Calculated properties

Calculations on a surface Ir atom (bonded to 9 Ir, and to Cl and Al of the adsorbate; 0.1 Å above the adsorbate-free surface's top heavy atom) beside intact adsorbed AlMe2Cl on pristine Ir(111) (coverage 0.98 per nm²) with r²SCAN+rVV10 (remark: partly dissociated, with a bond stretched by over 18%) yield an Ir-Ir bond length (min) of 2.70 Å, an Ir-Ir bond length (max) of 2.81 Å, a substrate–adsorbate bond distance d(Ir–Cl) of 2.48 Å and a substrate–adsorbate bond distance d(Ir–Al) of 2.94 Å.